When IrFe (Pm-3m, #221) is calculated with DFT (r2SCAN), the elastic stiffness C11 is 316 GPa, the elastic stiffness C12 is 226 GPa and the elastic stiffness C44 is 171 GPa.
We ran DFT (r2SCAN) on Zn2MgCa2 (Immm, #71) and found that its Zn–Zn nearest-neighbor distance is 2.53 Å, its minimum Mg–Zn interatomic distance is 2.88 Å and its minimum Ca–Zn interatomic distance is 3.17 Å.
When aubertite (CuAl(SO4)2Cl·14H2O) is calculated with r2SCAN+U+rVV10, the volume magnetization μ_0M is 0.023 T.
When NaGdO2 (I41/amd) is calculated with r2SCAN shifted to the HSE06 gap, the RI (long-wavelength limit) is 1.87, the optical permittivity ε_opt is 3.51, the index of refraction at 589 nm is 1.91, the long-wavelength birefringence is 0.032, the double refraction for 589 nm light is 0.034 and the Abbe number V_d is 37.
When Tl3Mg2NiF9 (P-3m1) is calculated with r2SCAN+U, the in-plane (ab) electron effective mass is 5.7 m₀ and the c-axis electron effective mass is 18 m₀.
When PdRbCsH2 (R3m, #160) is calculated with r2SCAN+rVV10 shifted to the HSE06 gap, the n_o(589 nm) is 2.18 and the refractive index for 589 nm light polarised parallel to the c-axis is 1.87.
We ran r2SCAN+rVV10 on Fe3Te2 (Ibam) and found that its ρλ along the worst axis is 654 ×10⁻¹⁶ Ω m².
When Ga3FeTa2 (P63/mmc, #194) is calculated with DFT (r2SCAN), the elastic stiffness C11 is 312 GPa, the elastic stiffness C12 is 117 GPa, the elastic stiffness C13 is 108 GPa, the elastic stiffness C33 is 333 GPa and the elastic stiffness C44 is 112 GPa.
When ThBaK2Te4 (P2/m, #10) is calculated with r2SCAN+rVV10, the n(K 3p) per atom summed over filled states is 6.0, the centroid of the occupied K 3p PDOS (E_VBM = 0) is -13.53 eV, the n(Ba 5p) per atom summed over filled states is 6.0, the centroid of the occupied Ba 5p PDOS (E_VBM = 0) is -12.49 eV, the n(Th 6d) per atom summed over filled states is 2.3 and the n(Th 5f) per atom summed over filled states is 0.6.
When K4La6OsI14 (P4/mnc) is calculated with r2SCAN+rVV10, the minimum La–Os interatomic distance is 2.82 Å, the minimum La–I interatomic distance is 3.24 Å and the minimum K–I interatomic distance is 3.49 Å.
We ran DFT (r2SCAN) on monoclinic wolframite NbScO4 and found that its m_e* is 2.30 m₀.
We ran DFT (r2SCAN) on Pd8Co (I4/mmm, #139) and found that its average QTAIM charge of Co is 0.64 e and its average QTAIM charge of Pd is -0.08 e.
We ran DFT (r2SCAN) on Sn2NbTa4 (R-3m, #166) and found that its minimum Ta–Nb interatomic distance is 2.71 Å, its Ta–Ta nearest-neighbor distance is 2.81 Å and its minimum Ta–Sn interatomic distance is 2.87 Å.
When Rh2Mg3Sr2 (C2/m, #12) is calculated with DFT (r2SCAN), the DOS at E_F is 0.51 per eV per atom.
When Ag2Mg2Ba (I4/mmm, #139) is calculated with DFT (r2SCAN), the volume-normalised absorption cross-section of a small spherical particle in water over 400–700 nm is 28 μm²/μm³ and the volume-normalised absorption cross-section of a small spherical particle in water over 700–1350 nm is 3.5 μm²/μm³.
We ran r2SCAN+rVV10 on InYGeS4 (P21, #4) and found that its elastic stiffness C11 is 77.6 GPa, its elastic stiffness C12 is 14.1 GPa, its elastic stiffness C13 is 14.1 GPa, its elastic stiffness C22 is 73.5 GPa, its elastic stiffness C23 is 9.5 GPa and its elastic stiffness C33 is 41.3 GPa.